[r2SCAN] rhombohedral Sc2InAlO6 (R3, #146), pressure: 2 GPa: lowest ω_opt(Γ) (< 0 if imaginary) = 173.9 cm⁻¹, relative permittivity εr (electronic contribution, averaged over directions) = 4.085, static refractive index n(0) averaged over directions = 2.021, optical anisotropy Δn (ne − no) = -0.055
[PBE+D3(BJ)] trigonal ordered AlSe0.5S0.5 (P-3m1, #164): lowest ω_opt(Γ) (< 0 if imaginary) = 23.80 cm⁻¹
[PET-MAD-S 1.6 (machine-learned potential)] K2TaNbO6 (Pm), -2.25% biaxial strain in the (001) plane: lowest ω_opt(Γ) (< 0 if imaginary) = 88.66 cm⁻¹
[PBEsol] rhombohedral Cs4CdAsP (R3m, #160): lowest ω_opt(Γ) (< 0 if imaginary) = 28.20 cm⁻¹
[GFN1-xTB (tight binding)] alpha-titanium, +2.4% isotropic strain within the (0001) plane: lowest ω_opt(Γ) (< 0 if imaginary) = 156.1 cm⁻¹
[PET-OMat-S (machine-learned potential)] tetragonal Ba2InPO6 (P4/mmm, #123): lowest ω_opt(Γ) (< 0 if imaginary) = -630.3 cm⁻¹
[LDA] InScNAs (P3m1): lowest ω_opt(Γ) (< 0 if imaginary) = 85.97 cm⁻¹
[PET-OMAD-S (machine-learned potential)] monoclinic Ge11Sn (Cm, #8): lowest ω_opt(Γ) (< 0 if imaginary) = 40.26 cm⁻¹
[MACE-MPA-0 (machine-learned potential)] rhombohedral YAl3N4 (R-3m, #166): lowest ω_opt(Γ) (< 0 if imaginary) = 113.5 cm⁻¹
[MACE-MPA-0 (machine-learned potential)] tetragonal Pb3ZrSn2O9 (P4/mmm, #123): lowest ω_opt(Γ) (< 0 if imaginary) = -121.0 cm⁻¹
[PBE+D4] cubic CuLi2Sb (Fm-3m, #225), in the NaLi2Sb lattice: lowest ω_opt(Γ) (< 0 if imaginary) = -54.75 cm⁻¹
[PBE] tungsten disulphide, 2D form, uniaxially strained by +4.5% along a shortest lattice vector: lowest ω_opt(Γ) (< 0 if imaginary) = 276.6 cm⁻¹
[PET-OMat-S (machine-learned potential)] ordered Cd0.5Zn0.5Cl2, 2D form, +1% in-plane biaxial strain: lowest ω_opt(Γ) (< 0 if imaginary) = 51.92 cm⁻¹
[PET-OMat-S (machine-learned potential)] SiGe3 (Cmcm): lowest ω_opt(Γ) (< 0 if imaginary) = 60.13 cm⁻¹
[PET-OMAD-S (machine-learned potential)] orthorhombic K2CuSb (Cmcm, #63): lowest ω_opt(Γ) (< 0 if imaginary) = -32.38 cm⁻¹
[WC] orthorhombic SnGe2S3 (Immm, #71): lowest ω_opt(Γ) (< 0 if imaginary) = -108.4 cm⁻¹
[PBE] cubic NaInO (F-43m, #216): lowest ω_opt(Γ) (< 0 if imaginary) = 26.55 cm⁻¹
[MACE-MPA-0 (machine-learned potential)] trigonal Cu2GaAlO4 (P-3m1, #164), +2.4% isotropic strain within the (10-10) plane: lowest ω_opt(Γ) (< 0 if imaginary) = 65.52 cm⁻¹
[PET-OMat-S (machine-learned potential)] orthorhombic WTa3O8 (Pmmm, #47): lowest ω_opt(Γ) (< 0 if imaginary) = 45.26 cm⁻¹
[PET-MAD-S 1.6 (machine-learned potential)] orthorhombic Pd2GaSb (Pmn21, #31): lowest ω_opt(Γ) (< 0 if imaginary) = 72.93 cm⁻¹
[SevenNet-0 (machine-learned potential)] TaSi7C8 (R3m): lowest ω_opt(Γ) (< 0 if imaginary) = 60.13 cm⁻¹
[GFN1-xTB (tight binding)] InAs (P63/mmc) (remark: doubtful: it relaxed to a cell whose proportions differ from the given one's by over 8%): lowest ω_opt(Γ) (< 0 if imaginary) = 116.8 cm⁻¹
[PBE+D3(BJ)] SnS2, sheet: lowest ω_opt(Γ) (< 0 if imaginary) = 191.9 cm⁻¹
[PET-OMat-S+D3(BJ) (machine-learned potential)] AlB5As6 (Amm2): lowest ω_opt(Γ) (< 0 if imaginary) = -150.9 cm⁻¹